{"compound": "ordered Sn0.125Ge0.875Te", "space_group": "R3m", "system": "(11-20) surface, Ge4Te4-terminated, with SnGe3Te4 beneath, from the bulk band edges", "method": "r²SCAN+rVV10", "ionization energy [eV]": 4.5}
{"compound": "La2O9Si3", "space_group": "C2/m", "system": "(001) surface, terminated by half a layer of O, with 2 O and Si beneath, from the bulk band edges", "method": "r²SCAN", "ionization energy [eV]": 7.0}
{"compound": "gallium tin oxide (Ga2SnO4)", "space_group": "Ama2", "system": "(100) surface, SnO-terminated, with O beneath, from the bulk band edges", "method": "r²SCAN", "ionization energy [eV]": 6.5}
{"compound": "shimazakiite-4O (calcium pyroborate)", "system": "(102) surface, terminated by O (out of CaBO2), with Ca (out of CaO), BO, O (out of CaO), CaBO (out of CaBO2) and CaO2 beneath, from the bulk band edges", "method": "HSE06", "ionization energy [eV]": 6.5}
{"compound": "lithium tin selenide (Li2SnSe3)", "space_group": "Cc", "system": "(11-1) surface, terminated by half a layer of Se, with 2 Li beneath, from the bulk band edges", "method": "r²SCAN+rVV10", "ionization energy [eV]": 5.8}
{"compound": "silver tin selenide (Ag2Sn3Se4)", "space_group": "C2/m", "system": "(110) surface, Sn-terminated, with AgSe beneath, from the bulk band edges", "method": "r²SCAN+rVV10", "ionization energy [eV]": 4.7}
{"compound": "CuGaSeTe", "space_group": "Cc", "system": "(11-1) surface, Se-terminated, with Ga beneath, from the bulk band edges", "method": "HSE06", "ionization energy [eV]": 5.5}
{"compound": "low-temperature La2O6W", "system": "(100) surface, terminated by half a layer of La4O2, with 4 O beneath, from the bulk band edges", "method": "r²SCAN", "ionization energy [eV]": 5.7}
{"compound": "CaSeO4 (calcium selenate)", "space_group": "Cmce", "system": "(110) surface, O-terminated, with O and CaSe beneath, from the bulk band edges", "method": "r²SCAN", "ionization energy [eV]": 8.3}
{"compound": "AgS2O6F2 (silver(II) fluorosulfate)", "space_group": "P2_1/c", "system": "(010) surface, terminated by half a layer of F, with O, half a layer of O, S, S, O, O, 2 O (out of 3 O), half a layer of F and 2 Ag beneath, from the bulk band edges", "method": "HSE06", "ionization energy [eV]": 9.3}
{"compound": "SrHf(AsO4)2", "space_group": "C2/m", "system": "(11-2) surface, ending in O over O and O, from the bulk band edges", "method": "r²SCAN", "ionization energy [eV]": 7.9}
{"compound": "ZnSiAsP", "space_group": "Cc", "system": "(001) surface, ending in half a plane of AsP over ZnSi, from the bulk band edges", "method": "HSE06", "ionization energy [eV]": 5.9}
{"compound": "LaMoO4F (lanthanum fluoride molybdate)", "space_group": "C2/m", "system": "(11-1) surface, O-terminated, with MoO and O beneath, from the bulk band edges", "method": "HSE06", "ionization energy [eV]": 10.1}
{"compound": "strontium zinc fluoride (Sr4Zn3F14)", "space_group": "P-62m", "system": "(10-10) surface, F-terminated, with Sr2ZnF4 beneath, from the bulk band edges", "method": "HSE06", "ionization energy [eV]": 8.8}
{"compound": "rubidium lithium dysprosium bromide (Rb2LiDyBr6)", "space_group": "Fm-3m", "system": "(100) surface, terminated by half a layer of Rb2Br2, with LiDyBr4 beneath, from the bulk band edges", "method": "HSE06", "remark": "4f levels left out", "ionization energy [eV]": 6.7}
{"compound": "La3AlTiS7", "space_group": "P63", "system": "(10-11) surface, ending in half a plane of S over La, from the bulk band edges", "method": "r²SCAN", "ionization energy [eV]": 3.6}